Simulation summary

PBEsol predicts that AgAu<sub>3</sub>CuIn<sub>4</sub>Pd<sub>3</sub> in P3m1, No. 156 (remark: doubtful: the cell and its end members may not have kept one structure) has a ΔE<sub>mix</sub> vs. P3m1 Pd<sub>3</sub>AgCu<sub>4</sub>In<sub>4</sub> and P3m1 Pd<sub>3</sub>AgAu<sub>4</sub>In<sub>4</sub> of -7.652 meV/atom.